First-principles data

PBE+D3(BJ) gives a two-dimensional (2D) nanosheet of Ga2TeSe [Cm] (2 layers) a hole effective mass (harmonic mean over directions) of 0.705 m_e. WC predicts that Al2SbAs [Pmc21] has a hole effective mass (harmonic mean over directions) of 0.214 m_e. r2SCAN+D3(BJ) predicts that ZrSn2S3Se3 [Cm] has a hole effective mass (harmonic mean over directions) of 0.433 m_e. rVV10 gives GeWO5 [Pmma] (remark: doubtful: the gap is so narrow that the bands may be inverted) a hole effective mass (harmonic mean over directions) of 2.416 m_e. optB88-vdW predicts that Ge2Sb4SeTe7 [Cm] (remark: doubtful: the gap is so narrow that the bands may be inverted) has a hole effective mass (harmonic mean over directions) of 0.155 m_e. GLLB-SC gives a sheet of InGaSe2 [Cm] (1 layer) a hole effective mass (harmonic mean over directions) of 3.137 m_e. LDA gives BaSrZr2O6 [Fm-3m] (remark: doubtful) a hole effective mass (harmonic mean over directions) of 1.186 m_e. PBEsol predicts that InAlS3 [R3c] has a hole effective mass (harmonic mean over directions) of 0.654 m_e, an arithmetic mean of the Voigt and Reuss shear moduli of 39.21 GPa, a modulus of elasticity (Hill average) of 102.4 GPa, an elastic stiffness constant C11 of 153.6 GPa, an elastic stiffness constant C12 of 72.58 GPa and an elastic stiffness constant C13 of 51.81 GPa. LDA (VWN) gives a sheet of MoSeTe a hole effective mass (harmonic mean over directions) of 0.821 m_e. r2SCAN predicts that a two-dimensional (2D) nanosheet of brucite-type H2NiO2 (1 layer) has a hole effective mass (harmonic mean over directions) of 1.158 m_e and a max. atomic spin moment m_s of 1.685 μB. PBE gives Ag2GeS3 [Cmc21] a hole effective mass (harmonic mean over directions) of 0.885 m_e. LDA predicts that a two-dimensional (2D) nanosheet of Al8Te4Se3S has a hole effective mass (harmonic mean over directions) of 0.234 m_e. r2SCAN+rVV10 predicts that W2S3Se [Cm] has a hole effective mass (harmonic mean over directions) of 0.642 m_e. LDA predicts that a two-dimensional (2D) nanosheet of BiTeI [P3m1] (3 layers) has a hole effective mass (harmonic mean over directions) of 0.949 m_e. r2SCAN gives LuScTa2O8 [Cm] a hole effective mass (harmonic mean over directions) of 7.183 m_e and a LuTaO4–ScTaO4 mixing energy (C2/m endmembers as reference) of 8.215 meV per atom. PBEsol gives HfGeZrTiO8 [P2] (remark: doubtful) a hole effective mass (harmonic mean over directions) of 2.623 m_e. PBE predicts that Al4P3As [R3m] has a hole effective mass (harmonic mean over directions) of 0.338 m_e, an arithmetic mean of the Voigt and Reuss shear moduli of 45.22 GPa, a modulus of elasticity (Hill average) of 113.8 GPa, an elastic stiffness constant C11 of 147.5 GPa and an elastic stiffness constant C12 of 48.86 GPa. PBEsol gives ScNbO4 [Pc] a hole effective mass (harmonic mean over directions) of 3.562 m_e. r2SCAN predicts that CsRbAs2O4 [Pmc21] has a hole effective mass (harmonic mean over directions) of 3.355 m_e and a RbAsO2–CsAsO2 mixing energy (Pbcm endmembers as reference) of 6.401 meV per atom. PBE predicts that K3RbNi2O4 [Amm2] (remark: doubtful) has a hole effective mass (harmonic mean over directions) of 1.737 m_e. PBE gives Ba2SrSn3O9 [P-3m1] (remark: doubtful) a hole effective mass (harmonic mean over directions) of 1.007 m_e. PBE predicts that MgTiO3 [C2/m] has a hole effective mass (harmonic mean over directions) of 2.598 m_e, an arithmetic mean of the Voigt and Reuss shear moduli of 55.55 GPa, a modulus of elasticity (Hill average) of 143.1 GPa, a Voigt-Reuss-Hill Poisson ratio ν_VRH of 0.288 and a v_L (polycrystal) of 7.439 km/s. When MgTiO3 (ilmenite structure, R-3) is measured, the longitudinal speed of sound is 8.38 km/s (polycrystal). LDA gives In2Ga4P2SbAs3 [P1] (remark: doubtful: the gap is so narrow that the bands may be inverted) a hole effective mass (harmonic mean over directions) of 0.054 m_e. PBE+D3 predicts that MgZnCl4 [P2/m] has a hole effective mass (harmonic mean over directions) of 1.399 m_e.